Simulation summary

When an extra N atom in amorphous Ti35Si22N43 (mean over cells) is calculated with r2SCAN on a learned potential's geometries (remark: a learned potential made the glass; too high, as those sites weren't relaxed in DFT), the median energy of its other sites above the most stable is 3.33 eV. When SiH2Cl2* → SiH2Cl* + Cl* on Si-terminated NbSi2(10-12) with 9.1 Cl nm⁻² preadsorbed (surface cell area 1.53 nm²) is calculated with harmonic transition-state theory on rev-vdW-DF2 (remark: this method missed its lab check on clean surfaces' barriers; the surface itself rearranges; the layer rearranges into a higher form than its reference, and a lower one may exist; an adsorbed state may be short-lived; the layer has a lower arrangement that the search missed; counts from the reactant's rearranged layer; the top may be too high, as its layer is in a higher form than the reactant's; the search may have missed a lower arrangement of the layer; may include a further rebuilding of the surface; only an estimate, as no saddle converged), the log10 of the backward rate constant in s⁻¹ (300 °C, per site at unit coverages) is -2.2. We ran r2SCAN+rVV10 on r2SCAN geometries on germanium interstitial in amorphous La2O3 (net charge +2, mean of the cells) (remark: not checked against measurements; a learned potential made the glass; a saddle is unconfirmed; a lower path may be missing; the glass settles at the lowest site, which raises the barrier) and found that its barrier to migrate 10 Å from its lowest site is 6.08 eV. When a Ga atom (bonded to 4 O; 3.60 Å from the defect) at interstitial H (charge -1; as H on metal; nearest metals Zn at 1.6 Å, Ga at 1.8 Å, Zn at 2.9 Å, Ga at 3.0 Å and Ga at 3.3 Å) in amorphous phase of In-Ga-Zn-O with 1:1:2 cation stoichiometry is calculated with LAK on r2SCAN geometries (remark: such values missed their lab check; a learned potential made the glass; usually not the lowest form at this charge; includes a lasting rearrangement of the glass), the quadrupole coupling C_Q of ⁷¹Ga is -11.3 MHz.